| Formula | Case | Theory | Result |
|---|---|---|---|
| gaseous MoCl(NCMe)2 | name: bis(acetonitrile)chloromolybdenum | ωB97X-D3(BJ) | distance from the molybdenum centre to a ligand nitrogen atom 1.974 Å; bond angle ∠(Cl–Mo–N) 121 degrees; θ_N-Mo-N 115 degrees |
| gas-phase reaction Mo(CH2CHCH2)4 + N2H4 → Mo(CH2CHCH2)3(NH2NH) + CH3CHCH2 | - | ωB97X-D3(BJ) | Mo-N distance (new bond, first product) 2.11 Å; Mayer bond order of the new Mo-N bond in the first product 1.46; Hirshfeld charge of Mo in the first product 0.50 e; H-C bond length in the second product (bond formed by the reaction) 1.10 Å; Mayer bond order of the second product's new hydrogen–carbon bond 0.96 |